crystal; space group; theory; magnetization M [Bohr magnetons per atom]
PbFe7(SO4)8(OH)7·H2O; P1, #1; r2SCAN+U+rVV10; 0.1
Pb2Al2O5; Pbam, #55; DFT-r2SCAN; 0.0